Calculated properties

Calculations on Si-Br bond cleavage in Si(SiH3)3-Br (cluster model of halogen-etched Si) by aqueous HF2⁻ (no added explicit waters, c(etchant) = 1 mol dm⁻³, via an associative pathway) with ωB97M-V/C-PCM//B3LYP-D4 (remark: this method missed its lab check; no saddle was found, so a constrained structure stands in for it; with so few waters the separated reactants lie too high, so the etchant seems too reactive) yield a first transition-state free energy with respect to infinitely separated reactants (silicon–fluorine bond formation and hydrogen transfer, 25 °C) of 23.1 kJ/mol and a ΔG_TS2 relative to the free reactants (Si-Br breaking, T = 25 °C) of -41.4 kJ/mol.

With LC-ωPBE-D3(BJ)/SMD//B3LYP-D4, we obtain for aqueous-phase acidic Si–F hydrolysis with H3O⁺ in a Si(SiH3)3–F cluster representing silicon after halogen etching (with 4 extra explicit water molecules and 1 M etchant, via an associative route) (remark: this method missed its lab check; no saddle was found, so a constrained structure stands in for it; probably too high, as the hydronium must stay beside the bond) a ΔG of TS1 for Si-O bond formation at 25 °C with respect to the separate reactants of 70.3 kJ/mol.

With ωB97M-V/C-PCM//B3LYP-D4, we obtain for Si nitride Si-N bond cleavage by OH⁻ (SiF3-NHSiH3 cluster, aqueous phase) (with 4 extra explicit water molecules and 1 M etchant, via an associative route) (remark: this method missed its lab check; the vibrations don't confirm a saddle) a first transition-state free energy with respect to infinitely separated reactants (silicon–oxygen bond formation and hydrogen transfer, 25 °C) of 22.5 kJ/mol.

Calculations on H3O⁺-assisted hydrolysis of In(OH)2(H2O)–PH2 (a cluster mimicking InP) at the In–P bond in water (explicit solvation by 3 extra waters, 1 molar etchant, hydrolytic mechanism) with ωB97M-V/C-PCM//B3LYP-D4 (remark: this method missed its lab check; includes the metal's uptake of water; the metal may hold too few waters) yield a TS1 free energy relative to the separate reactants at 25 °C (3 H transfers) of 38.5 kJ/mol, a ΔG(separated reactants → intermediate) at 25 °C (bond intact, no new groups on the metal other than aqua ligands) of -28.4 kJ/mol and a ΔGPC relative to isolated reactants (T = 25 °C) of -23.8 kJ/mol.

With ωB97M-V/C-PCM//B3LYP-D4, we obtain for aqueous-phase H2SO5 oxidation of the Si-H bond, with Si(OSiH3)3-H as a cluster model of the native oxide of silicon (extra explicit H2O: 3, etchant: 1 M and preassociated, oxidation: multistep) (remark: this method missed its lab check; a structure keeps a stray imaginary mode) a Gibbs free energy of the first transition state (Si-O bond formation and 2 H transfers) relative to the separated reactants at 25 °C of 92.6 kJ/mol.

Calculations on the aqueous cleavage of the Si-Si bond of Si(SiH3)F2-SiH3 (a cluster model of silicon) by HF2⁻ (no further explicit waters, etchant at 1 mol/L, associative path) with DLPNO-CCSD(T)/CBS//B3LYP-D4 plus ωB97M-V/SMD solvation (remark: this method missed its lab check; no saddle was found, so a constrained structure stands in for it; in ωB97M-V/SMD it lies below a neighboring minimum, so is no barrier from that side; with so few waters the separated reactants lie too high, so the etchant seems too reactive) yield a ΔG of TS1 for Si-F bond formation at 25 °C with respect to the separate reactants of 22.0 kJ/mol.

Calculations on Si–Si bond scission by aqueous HF2⁻ in SiH2(OH)-Si(SiH3)2GeH3 (SiGe cluster model) (with 3 extra explicit water molecules and 1 M etchant, via an associative route) with ωB97M-V/SMD//B3LYP-D4 (remark: this method missed its lab check; no saddle was found, so a constrained structure stands in for it) yield a ΔG of TS1 for Si-F bond formation at 25 °C with respect to the separate reactants of 54.4 kJ/mol and a Gibbs free energy ΔG at 25 °C of the second transition state, in which the Si–Si bond breaks, referenced to infinitely separated reactants of 33.2 kJ/mol.

With r2SCAN-D4/SMD//B3LYP-D4, we obtain for H3PO4-mediated Mo–O bond scission in the MoO3 model cluster MoO2(OH)-OMoO2OH in water (extra explicit waters: 3, etchant: 1 M, path: new group binds to the metal first) (remark: this method missed its lab check; includes the metal's uptake of water; the metal may hold too few waters; forms with a further bridge, which can be much lower, were left out) a first transition-state free energy with respect to infinitely separated reactants (molybdenum–oxygen bond formation and hydrogen transfer, 25 °C) of 6.5 kJ/mol, a ΔG of the intermediate vs. separated reactants (bond intact, new ligand other than H2O on the metal, 25 °C) of -25.2 kJ/mol, a ΔG_TS2 relative to the free reactants (Mo-O breaking, T = 25 °C) of 6.1 kJ/mol and a ΔGPC relative to isolated reactants (T = 25 °C) of -11.3 kJ/mol.